Calculated properties

| formula | case | theory | remark | net per-cycle Ir growth at 100 °C [atoms/nm²] | net per-cycle Ir growth at 200 °C [atoms/nm²] | net per-cycle Ir growth at 400 °C [atoms/nm²] |
|---|---|---|---|---|---|---|
| plasma-free ALD of iridium on (100)-oriented iridium using cyclopentadienyliridium dicarbonyl and then HCOOH | doses: 10 Pa for 2 s then 100 Pa for 10 s, with 5 s purges | a mean-field microkinetic model on RPBE//rev-vdW-DF2 (worse than guessing on published processes) | this model missed its lab check; the precursor already loosens a ligand as it lands; the model has no sink for the precursor's carbon, so any that stays limits growth; no growth of Ir, with solid C favoured; that may be false, as this functional puts deposition too far uphill | 0.00 | 0.00 | 0.0057 |